DFT results

| compound | space group | system | method | result |
|---|---|---|---|---|
| ordered Ge1.5Si1.5N4 | C2 | uniaxially strained by -1.2% along [001] | PET-OMat-S+D3(BJ) (machine-learned potential) | volume 10.4 Å³/atom |
| AuNa2KO2 | I4mm | - | PBEsol+D4 | elastic constant C11 76.42 GPa; elastic constant C12 16.89 GPa; elastic constant C13 36.86 GPa; elastic constant C33 52.18 GPa; elastic constant C44 -1.46 GPa |
| SbB2N3 | P-3m1 | - | rev-vdW-DF2 | energy of formation 0.00 eV/atom |
| AlTlMg2Br8 | Cmmm | - | DFT (PBEsol) | mean electron mass 0.49 m_e |